pristine tantalum (110) substrate, Si atom (in H3NSi3; bonded to H and N, and to 2 Ta of the surface) of reacted trisilylamine (split into H3NSi3 (on Ta) and 6 × H (on Ta)), at a coverage of 0.81/nm² by r2SCAN+rVV10 (remark: other products may be lower) → Si-H bond distance 1.49 Å, Si-N bond distance 1.79 Å, shortest Si–Ta bond length to the surface 2.52 Å, longest Si–Ta(surf) bond length 2.93 Å, Δz above the uppermost heavy atom of the adsorbate-free surface 2.0 Å
isolated W adatom on Cu(111) with 25% Sn in the top layer by transition-state theory on RPBE with r2SCAN+rVV10's prefactor (remark: not checked against measurements; the adatom is metastable, as it's lower once it enters or rearranges the surface; functionals disagree on its spin; the added element's arrangement is assumed; the prefactor is assumed, and may be tenfold off) → site-exchange rate per path with a top-layer atom, 25 °C 0.046 s⁻¹, site-exchange rate per path with a top-layer atom, 100 °C 26 s⁻¹, site-exchange rate per path with a top-layer atom, 250 °C 36000 s⁻¹, site-exchange rate per path with a top-layer atom, 400 °C 2e+06 s⁻¹
OH-terminated α-cristobalite SiO2(101) (4.9 single silanols/nm²), etch step (*NH)(*O)2SiF + HF(g) + NH3(g) → (*O)2SiF2···*NH2 + NH3(g) (HF adding across the Si-N back bond, with NH3 as the proton's relay; NH in place of one of the site's O neighbours), A = 1.63 nm² per surface cell by ωB97M-V//r2SCAN+rVV10 (remark: not checked against measurements; a proton is already shared or passed in the adsorbed state) → joint adsorption energy of both molecules prior to reaction, with negative values for bound states -1.37 eV
hydroxylated rutile SnO2(110) with 4.7 terminal OH and 4.7 μ-OH per nm², reaction O-InCl2* + H2O → O-InCl(OH)* + HCl (co-reactant's ligand exchange; following O-H* + InCl3 → O-InCl2* + HCl; the grafted In is bonded to one O and one OH of the surface), lateral cell area of 1.29 nm² by transition-state theory on RPBE//r2SCAN+rVV10 (remark: r2SCAN+rVV10 missed its lab check on barriers; sensitive to the slab's thickness) → log rate (base 10, s⁻¹ per free site) with the gas at 1 Torr as the initial state, at 100 °C -6.5, log rate (base 10, s⁻¹ per free site) with the gas at 1 Torr as the initial state, at 200 °C -4.8, log rate (base 10, s⁻¹ per free site) with the gas at 1 Torr as the initial state, at 300 °C -3.7, log rate (base 10, s⁻¹ per free site) with the gas at 1 Torr as the initial state, at 400 °C -2.9, log10(k/s⁻¹) from the adsorbed state at 100 °C -0.7, log10(k/s⁻¹) from the adsorbed state at 200 °C 2.1
isolated Si adatom on the bare GaAs(110) surface by rev-vdW-DF2 (remark: the same calculation in r2SCAN+rVV10 missed its lab check on barriers; the adatom is metastable, as it's lower once it enters or rearranges the surface) → minimum activation energy for surface diffusion by hopping 0.478 eV, hopping diffusion barrier E_hop along the next-easiest direction after the easiest 0.906 eV
reaction MoO2(acac)2* → MoO2(CH3C(O)CHC(CH2)O)(acac)* + H* on Mo(321) precovered with 5.4 CO per nm², 1.67 nm² cell, acac: acetylacetonate by harmonic transition-state theory on r2SCAN+rVV10//rev-vdW-DF2 (remark: the same calculation in rev-vdW-DF2 missed its lab check on clean surfaces' barriers; the surface itself rearranges; the layer rearranges into a higher form than its reference, and a lower one may exist; may be too fast, as any rise to the separated fragments isn't counted) → decadic logarithm of the forward rate coefficient in s⁻¹ at 200 °C 2.6, decadic logarithm of the forward rate coefficient in s⁻¹ at 300 °C 4.4, decadic logarithm of the forward rate coefficient in s⁻¹ at 400 °C 5.7, log10 of the reactive sticking probability at 300 °C, assuming no blocking by the layer 0.0
amorphous oxide with a metal composition of In:Ga:Zn = 2:1:3, O atom (bonded to 2 In and 2 Zn; 3.22 Å from the defect) at an O vacancy holding one H (charge -1; as H on metal; the missing O was bonded to 1 Ga and 3 Zn; nearest metals Ga at 1.8 Å, Zn at 1.9 Å, Zn at 2.5 Å, Zn at 2.9 Å and Zn at 3.3 Å) by r2SCAN (remark: such values missed their lab check; a learned potential made the glass; it may ionize in a larger cell; metals trap two of the electrons, and in HSE06 such forms are almost never as stable as charge +1) → ¹⁷O C_Q 2.79 MHz, EFG tensor asymmetry 0.14
a single Re adatom on Rh(111) by RPBE (remark: the same calculation in r2SCAN+rVV10 missed its lab check on metal adatoms) → atomic adsorption energy with respect to the isolated atom (negative means binding) -4.596 eV